monoclinic Sc2InSbTe6 (Cm, monoclinic) / r2SCAN+D3(BJ) / formation energy per atom -0.83 eV/atom
monoclinic Ag2AlBTe2Se2 (C2, monoclinic) / DFT (r2SCAN) / Γ-point frequency of the computational cell's topmost phonon branch 517.0 cm^-1 / alloy formation enthalpy from the I-4 parent compounds Ag2AlBSe4 and Ag2AlBTe4 12.40 meV per atom
Ta3Rh5 (Cmmm), +0.8% biaxial strain in the (001) plane / DFT-PBEsol / electronic density of states near the Fermi level (within about 0.2 eV) 0.821 states/eV per atom / ΔE vs. the undeformed cell 1.722 meV per atom / mean biaxial stress (tension positive) 2.257 GPa
ScZr2Si (I-4m2) / DFT (r2SCAN) / formation energy per atom -0.34 eV/atom
monoclinic Au2AsPO8 (C2, monoclinic) / N12-SX / calculated bandgap energy 3.82 eV
rhombohedral RuCuBi2O6 (R3, rhombohedral), at p = 2 GPa / DFT-PBEsol (remark: not the ground state) / lowest zone-center optical phonon frequency (negative if imaginary) 89.56 cm^-1
tetragonal Hf6Ga2C (P4/mmm, tetragonal), using the Ti6Ga2C cell parameters / DFT-PBEsol (remark: without LO-TO splitting) / maximum zone-center phonon frequency (no LO-TO splitting) 850 cm^-1
triclinic SnGe7Si4 (P1, triclinic), under biaxial strain of -1.6% in the (001) plane / DFT (r2SCAN) / mean atomic volume 22.1 Å³ per atom
rhombohedral CdHg4S4Se (R3m, rhombohedral) / DFT (r2SCAN) / lowest zone-center optical phonon frequency (negative if imaginary) 18.01 cm^-1
monoclinic NbP2 (niobium diphosphide) (C2/m, monoclinic), under biaxial strain of -1% in the (001) plane / HSEsol / ΔE vs. the undeformed cell 3.331 meV per atom / mean biaxial stress (tension positive) -3.504 GPa
rhombohedral Sb4Se3 (R-3m, rhombohedral) / r2SCAN+D3(BJ) / mean atomic volume 28.3 Å³ per atom
orthorhombic Ca2MgPAs (Cmc2_1, orthorhombic) / DFT-PBEsol / formation energy per atom -1.08 eV/atom
rhombohedral MgTiSe3 (R-3, rhombohedral), using the MgSiSe3 cell parameters / N12-SX / calculated direct gap E_g,dir 1.458 eV
AgBS2 (I-42d) / hybrid DFT (HSE06) / calculated bandgap energy 3.03 eV
SnSi6C (Pm), -2.25% biaxial strain in the (100) plane, other dimensions held / SOGGA / ΔE vs. the undeformed cell 14.92 meV per atom / mean biaxial stress (tension positive) -6.091 GPa
cubic Cs3TeO4F (P-43m, cubic) / rMS-RPBEl / formation energy per atom -1.61 eV/atom
rhombohedral Sn7Si (R3m, rhombohedral) / PET-OMat-S (machine-learned potential) / formation energy per atom 0.07 eV/atom
Ta3Ru4Cu (Pmmm), +3% uniaxial strain along [001] / r2SCAN+SOC / mean atomic volume 15.2 Å³ per atom
tetragonal SrCa2CuN (P4/mmm, tetragonal) / LAK / formation energy per atom -0.39 eV/atom
rhombohedral LiFeZr2O6 (R3, rhombohedral) / DFT (r2SCAN) / mean atomic volume 11.5 Å³ per atom
rhombohedral InGa3Te2Se2 (R3m, rhombohedral), under biaxial strain of +1% in the (0001) plane / rVV10 / ΔE vs. the undeformed cell 1.355 meV per atom / mean biaxial stress (tension positive) 0.717 GPa
orthorhombic Ba2CuAgGe6 (Amm2, orthorhombic) / hybrid DFT (HSE06) / formation energy per atom -0.34 eV/atom
Y3Si2 (R-3m) / HSE06+D3(BJ) (remark: without LO-TO splitting) / maximum zone-center phonon frequency (no LO-TO splitting) 278 cm^-1
HfGa7 (Fm-3m) / DFT (LDA) / electronic density of states near the Fermi level (within about 0.2 eV) 0.456 states/eV per atom